DFT results

At the DFT-r2SCAN level, an O atom (bonded to 1 Ga and 3 Zn; 2.71 Å from the defect) at an O vacancy (charge +2; the missing O was bonded to 2 Ga and 1 Zn; nearest metals Zn at 1.8 Å, Ga at 2.2 Å, Ga at 2.3 Å, Zn at 2.9 Å and Zn at 3.4 Å) in a-InGaZnO4 (remark: not checked against measurements; a learned potential made the glass; without the cell's charged background, about 0.2 eV higher per unit of positive charge; with the core hole its sign may differ) shows an initial-state O 1s binding-energy shift (relative to its element's mean in the defect-free film) of 0.14 eV and an initial-state O 1s binding-energy shift (relative to the same atom without the defect) of 0.07 eV.